Simulation summary

We ran EAM (force field) on Al<sub>4</sub>Co (space group I4/m) (uniaxial strain ε = +0.8% along [001]) and found that its atomic volume is 15 A^3/atom.
When Pb<sub>3</sub>Sn<sub>2</sub>Si<sub>3</sub> (space group Pm) is calculated with LDA, the average DOS within approximately ±0.2 eV of the Fermi level is 0.162 states/eV per atom.
We ran PBE on WTaSi<sub>4</sub> (space group C2/m) and found that its calculated E<sub>g</sub> is 0.0 eV.
When double perovskite InAgCs<sub>2</sub>F<sub>6</sub> is calculated with PBEsol, the average electron effective mass is 0.42 m_e.
We ran r2SCAN on a sheet of Bi2Se2Te and found that its calculated direct gap E<sub>g</sub>,dir is 1.731 eV.
When CuAgF<sub>2</sub> (space group P4/mmm) is calculated with optB88-vdW, the atomic volume is 14 A^3/atom.
When Ga<sub>3</sub>As<sub>2</sub>Sb (space group Imm2) ((001) in-plane biaxial strain of +1.5%) is calculated with PET-OMat-S (machine-learned potential), the total energy per atom referenced to zero strain is 3.123 meV per atom and the average in-plane stress (tensile positive) is 1.281 GPa.
We ran HSE06@PBE on Sn2PtS3Se3 (space group Cm) and found that its calculated direct gap E<sub>g</sub>,dir is 1.809 eV.